Calculated properties

With r2SCAN meta-GGA, we obtain for Ca2Pt7InP3 (I-4m2) a number of 5d electrons per platinum atom in filled states of 9.0, a DOS-weighted average of E − EF over occupied Pt 5d states of -3.85 eV, a number of 5s electrons per indium atom in filled states of 1.2, a DOS-weighted average of E − EF over occupied In 5s states of -6.74 eV, a number of 5p electrons per indium atom in filled states of 2.2 and a DOS-weighted average of E − EF over occupied In 5p states of -4.84 eV.
Calculations on Rh2TaIn (I4/mmm, tetragonal) with r2SCAN meta-GGA yield a number of 4d electrons per rhodium atom in filled states of 8.3, a DOS-weighted average of E − EF over occupied Rh 4d states of -3.31 eV, a number of 5d electrons per tantalum atom in filled states of 3.7, a DOS-weighted average of E − EF over occupied Ta 5d states of -3.43 eV, a number of 5s electrons per indium atom in filled states of 1.1 and a DOS-weighted average of E − EF over occupied In 5s states of -7.32 eV.
With r2SCAN meta-GGA, we obtain for CaGd2S2F4 (I4/mmm, tetragonal) a number of 2p electrons per fluorine atom in filled states of 5.7 and a normalized first moment of the occupied F 2p projected density of states about the VBM of -5.40 eV.
With r2SCAN meta-GGA, we obtain for Sc4CoRu2Sn (R-3m) a number of 3d electrons per scandium atom in filled states of 1.9, a DOS-weighted average of E − EF over occupied Sc 3d states of -1.97 eV, a number of 3d electrons per cobalt atom in filled states of 7.8, a DOS-weighted average of E − EF over occupied Co 3d states of -1.95 eV, a number of 4d electrons per ruthenium atom in filled states of 7.5 and a DOS-weighted average of E − EF over occupied Ru 4d states of -2.01 eV.